Calculated properties

Task: estimate the PET-OMAD-S (machine-learned potential) result for Hg2Zn3SSe4 (R3m) (+3.6% biaxial strain in the (11-20) plane).
Answer: energy relative to the unstrained cell 19.29 meV/atom and mean in-plane stress, positive in tension 3.482 GPa

Task: estimate the LAK result for rock-salt cadmium oxide (-1.6% biaxial strain parallel to (001)).
Answer: energy relative to the unstrained cell 5.061 meV/atom and mean in-plane stress, positive in tension -3.563 GPa

Task: estimate the DFT (PBEsol) result for silver cadmium gallium telluride (AgCd2GaTe4) (I-42m) (+0.5% biaxial strain parallel to (001)).
Answer: energy relative to the unstrained cell 0.221 meV/atom and mean in-plane stress, positive in tension 0.220 GPa

Q: What does rVV10 give for BiSbOS2 (P4/nmm) (+1.5% biaxial strain in the (001) plane)?
A: The energy relative to the unstrained cell is 5.134 meV/atom and the mean in-plane stress, positive in tension is 2.447 GPa.

Q: What does r2SCAN meta-GGA give for MgZnSeTe (R3m) (+0.8% biaxial strain parallel to (0001))?
A: The energy relative to the unstrained cell is 1.031 meV/atom and the mean in-plane stress, positive in tension is 0.792 GPa.

Task: estimate the rigid-ion Morse (force field) result for Sn3GeO8 (P-4m2) (-2% biaxial strain in the (110) plane).
Answer: energy relative to the unstrained cell 8.284 meV/atom and mean in-plane stress, positive in tension -5.390 GPa

Q: What does SOGGA11 give for gallium nitride (ε_[1-100] = -1.2%, uniaxial)?
A: The energy relative to the unstrained cell is 1.374 meV/atom and the uniaxial stress, positive in tension is -3.149 GPa.

Task: estimate the mBEEF result for hafnium tin oxide (Hf3SnO8) (I-42m) (+3.6% equibiaxial strain in (001), other strain components zero).
Answer: energy relative to the unstrained cell 47.19 meV/atom and mean in-plane stress, positive in tension 18.40 GPa

Task: estimate the Tersoff (force field) result for BeO (F-43m) (-1.5% biaxial strain in the (001) plane).
Answer: energy relative to the unstrained cell 4.617 meV/atom and mean in-plane stress, positive in tension -6.741 GPa

Task: estimate the MS1 result for CsPSSe2 (Immm) (+1.6% uniaxial strain along [100], other dimensions held).
Answer: energy relative to the unstrained cell 0.381 meV/atom and uniaxial stress, positive in tension 0.271 GPa

Q: What does mBEEF give for Ga3AlPAs3 (Pmm2) (+1.5% biaxial strain parallel to (001)) (remark: doubtful: the cell may not be fully relaxed)?
A: The energy relative to the unstrained cell is 5.514 meV/atom and the mean in-plane stress, positive in tension is 2.605 GPa.

Task: estimate the DFT (PBEsol) result for ZnAlAsSe (R3m) (-1.5% biaxial strain parallel to (0001)).
Answer: energy relative to the unstrained cell 5.133 meV/atom and mean in-plane stress, positive in tension -2.260 GPa

Q: What does DFT (PBEsol) give for Li3BrICl (Cc) (+1.5% biaxial strain in the (100) plane, other dimensions held)?
A: The energy relative to the unstrained cell is 1.610 meV/atom and the mean in-plane stress, positive in tension is 0.664 GPa.

Q: What does DFT-LDA give for sodium lead mercury chloride (Na2PbHgCl6) (R3) (+1.5% strain along the [1-100] axis, no transverse cell relaxation)?
A: The energy relative to the unstrained cell is 0.730 meV/atom and the uniaxial stress, positive in tension is 0.644 GPa.

Task: estimate the r2SCAN meta-GGA result for YZnPO (R-3m) (sheared by +2.25% between the [1-100] and [11-20] axes).
Answer: energy relative to the unstrained cell 1.651 meV/atom and shear stress 1.431 GPa

Q: What does rVV10 give for rock-salt YN (Fm-3m) (+1.2% shear strain between [001] and [110])?
A: The energy relative to the unstrained cell is 0.822 meV/atom and the shear stress is 1.471 GPa.

Q: What does Stillinger-Weber (force field) give for Cd3HgS2Te2 (P3m1) (+1% uniaxial strain along [0001])?
A: The energy relative to the unstrained cell is 0.653 meV/atom and the uniaxial stress, positive in tension is 0.732 GPa.

Task: estimate the DFT (PBEsol) result for NaBaSF (P4/nmm) (ε_[001] = +2.4%, uniaxial).
Answer: energy relative to the unstrained cell 1.726 meV/atom and uniaxial stress, positive in tension 1.079 GPa

Q: What does Hartree-Fock give for gamma-germanium nitride (ε_[001] = +1%, uniaxial)?
A: The energy relative to the unstrained cell is 1.115 meV/atom and the uniaxial stress, positive in tension is 3.716 GPa.

Q: What does AM05 give for macedonite (PTO) (ε_[100] = -3.6%, uniaxial)?
A: The energy relative to the unstrained cell is 6.225 meV/atom and the uniaxial stress, positive in tension is -3.495 GPa.

Q: What does DFT (PBEsol) give for NiAs-type magnesium telluride (P6_3/mmc) (sheared by +4.5% between the [1-100] and [11-20] axes)?
A: The energy relative to the unstrained cell is 3.586 meV/atom and the shear stress is 0.990 GPa.

Q: What does r2SCAN meta-GGA give for copper lead arsenide (CuPb2As3) (Cc) (+3% biaxial strain parallel to (010)) (remark: doubtful)?
A: The energy relative to the unstrained cell is 14.43 meV/atom.

Task: estimate the LAK result for AlB2N3 (I-4m2) (+2.25% equibiaxial strain in (110), other strain components zero).
Answer: energy relative to the unstrained cell 15.34 meV/atom and mean in-plane stress, positive in tension 15.27 GPa

Q: What does DFT-LDA give for SnSi3 (Pmmn) (-2.25% biaxial strain in the (010) plane, other dimensions held)?
A: The energy relative to the unstrained cell is 14.71 meV/atom and the mean in-plane stress, positive in tension is -4.699 GPa.

Task: estimate the PET-OMat-S (machine-learned potential) result for lanthanum tantalate (I4_1/a) (+2.4% biaxial strain parallel to (001)).
Answer: energy relative to the unstrained cell 11.21 meV/atom and mean in-plane stress, positive in tension 4.954 GPa

Task: estimate the r2SCAN meta-GGA result for beryllium cadmium oxide (BeCd2O3) (Imm2) (-2.4% biaxial strain parallel to (001)).
Answer: energy relative to the unstrained cell 5.376 meV/atom and mean in-plane stress, positive in tension -3.003 GPa

Task: estimate the MACE-MPA-0 (machine-learned potential) result for Si4GeSn3 (Pmm2) (+1.6% equibiaxial strain in (010), other strain components zero).
Answer: energy relative to the unstrained cell 5.559 meV/atom and mean in-plane stress, positive in tension 2.058 GPa

Q: What does PET-OMAD-S+D3(BJ) (machine-learned potential) give for mercury beryllium sulfide (HgBe4S5) (I-4m2) (ε_[110] = -2%, uniaxial)?
A: The energy relative to the unstrained cell is 1.665 meV/atom and the uniaxial stress, positive in tension is -1.690 GPa.

Task: estimate the PET-OMAD-S (machine-learned potential) result for nickel trialuminide (C2/m) (ε_[100] = +2%, uniaxial).
Answer: energy relative to the unstrained cell 0.794 meV/atom and uniaxial stress, positive in tension 0.838 GPa

Task: estimate the rVV10 result for Te4As3PI4 (P3m1) (ε_[1-100] = +2.4%, uniaxial).
Answer: energy relative to the unstrained cell 2.727 meV/atom and uniaxial stress, positive in tension 1.124 GPa

Q: What does PET-OMAD-S (machine-learned potential) give for K4IBrCl2F4 (Amm2) (-4.5% biaxial strain parallel to (001))?
A: The energy relative to the unstrained cell is 9.231 meV/atom and the mean in-plane stress, positive in tension is -1.348 GPa.

Q: What does DFT (PBEsol) give for Hg2GeSiAs4 (I-4) (+2% strain along the [001] axis, no transverse cell relaxation)?
A: The energy relative to the unstrained cell is 2.548 meV/atom and the uniaxial stress, positive in tension is 1.653 GPa.